1. 2H-WS2 (space group P63/mmc) with P replacing 2.08% of the S atoms (7.7×10²⁰ cm⁻³), bulk layered compound, periodic impurities in the neutral charge state, lattice vectors from r2SCAN+rVV10 before doping, SOC off: HSE06 on r²SCAN+rVV10 geometries (remark: not checked against measurements) Fermi level below the valence band edge 0.442 eV, Fermi level below the conduction band edge 1.884 eV